Computed values

CH$_{3}$CH$_{2}$OH* + F* → CH$_{3}$CH$_{2}$O* + HF* on Rh(111) (9.9 F/nm² precoverage), in-plane cell area 1.01 nm² | RPBE//rev-vdW-DF2 (remark: an adsorbed state may be short-lived) | transition-state energy relative to the separately adsorbed products 0.91 eV
initially clean Pd(111) after adsorption of 11.4 Cl atoms per nm², surface area of 0.79 nm² per cell | r²SCAN+rVV10 (remark: a rebuilt layer, which a real surface needn't reach; its electronic state is in doubt; r2SCAN+rVV10's magnetism here may be an artefact) | mean net Bader charge before modification, lifted surface Pd atoms bonded to 4 added Cl atoms -0.04 e | mean q$_{Bader}$(Pd) after modification, lifted surface Pd bonded to 4 added Cl atoms 0.69 e | mean length before the modification step of the back bonds to palladium that remain intact, at a lifted surface palladium atom bonded to 4 of the added chlorine atoms 2.750 Å | mean Pd–Pd back-bond length after modification (intact bonds, lifted surface Pd bound to 4 added Cl) 3.079 Å
Zr–N bond breaking by HF(aq) aided by H$_{3}$O⁺(aq) at an oxidized zirconium nitride surface (cluster model: Zr(OH)$_{3}$-NHZr(OH)$_{3}$), 3 more waters included explicitly, 1 mol dm⁻³ etchant with its components already associated, metal first takes up the new ligand | LC-ωPBE-D3(BJ)/SMD//B3LYP-D4 (remark: this method missed its lab check; includes the metal's uptake of water; the metal may hold too few waters; forms with a further bridge, which can be much lower, were left out) | ΔG of the reactant complex vs. separated reactants (25 °C) -203.8 kJ/mol | free energy of the second transition state (Zr–N bond breaking and 2 hydrogen transfers) with respect to the isolated reactants at 25 °C -185.6 kJ/mol | product-complex free energy at 25 °C, referenced to the free reactants -317.7 kJ/mol
vapor-phase conversion of IrCl3 to Ir((CH3)3CNH)Cl2 by protonolysis with (CH3)3CNH2 (byproduct HCl) | ωB97M-V//ωB97X-D3(BJ) (remark: this method missed its lab check on activation energies; strong spin-orbit coupling is left out) | activation enthalpy at 298 K relative to the separated reactants on the triplet surface -17.9 kJ/mol
the aqueous cleavage of the Si-Si bond of SiH(OH)2-SiH3 (a cluster model of silicon) by HF with H3O⁺, 3 further explicit waters, etchant at 1 mol/L, its parts already together, associative path | DLPNO-CCSD(T)/CBS//B3LYP-D4 plus ωB97M-V/SMD solvation (remark: this method missed its lab check; in ωB97M-V/SMD it lies below a neighboring minimum, so is no barrier from that side) | G(TS3, 3 H transfers) − ΣG(isolated reactants) at 25 °C 79.8 kJ/mol
α-cristobalite SiO$_{2}$(101) with a single-silanol surface concentration of 4.9 × 10¹⁴ cm⁻², reaction Y-O-H* + SiMe3(NMe2) → Y-O-SiMe3* + HNMe2 (next cycle's ligand exchange; following O-H* + YCp3 → O-Y(C5H5)2* + CpH and then O-Y(C5H5)2* + H2O → O-Y(C5H5)(OH)* + CpH and then O-Y(C5H5)(OH)* + H2O → O-Y(OH)2* + CpH; the grafted Y is bonded to three O and one OH of the surface), in-plane supercell area of 1.63 nm² | rev-vdW-DF2//r²SCAN+rVV10 (remark: not checked against measurements; a surface group had already gained or lost an atom, unlike in the equation; the reference surface relaxed to a lower form; the starting fragment isn't quite the equation's) | adsorption energy E$_{ads}$ of the reactant (negative = exothermic) -0.81 eV | final-state energy with the by-product desorbed, referenced to the isolated reactants -0.85 eV | energy of the separated products relative to the separated reactants for the best site identified -0.98 eV | reaction energy from isolated reactants to adsorbed products (before desorption) -1.15 eV | desorption energy E$_{des}$ of the gaseous product 0.30 eV
reaction Al(C2H5)(hfac)* → Al(C2H5)* + hfac* on Al/Cu-terminated θ-CuAl2(101), hfac: hexafluoroacetylacetonate | rev-vdW-DF2 (remark: the surface itself rearranges) | length of the breaking Al-O bond in the transition state 3.08 Å | imaginary frequency of the transition state (magnitude, rigid slab) 29 cm^-1 | net atomic Bader charges summed over the adsorbate in the transition state -1.55 e | ZPE correction to the forward barrier -0.05 eV
a shorted capacitor of wurtzite Al0.67Sc0.33N (0001) between Ti-ended TiN(111) electrodes, 8 cation planes thick, ordered alloy with zigzag chains of the rarer cation, rock-salt TiN strained to fit the film, abrupt single-domain model, polarized from bottom to top, with one added H atom in the layer of cation plane 2 from the bottom, one per 55 Å², neutral cell, planes counted from the interface that the polarization points away from | r²SCAN+rVV10 (remark: not checked against measurements; the electrode is strained by up to 5.6%) | local density of states at the Fermi energy in cation plane 1 0.051 per eV per cation | local density of states at the Fermi energy in cation plane 2 0.011 per eV per cation | local density of states at the Fermi energy in cation plane 3 0.00075 per eV per cation | local density of states at the Fermi energy in cation plane 4 0.00010 per eV per cation | local density of states at the Fermi energy in cation plane 5 0.00018 per eV per cation | local density of states at the Fermi energy in cation plane 6 0.00089 per eV per cation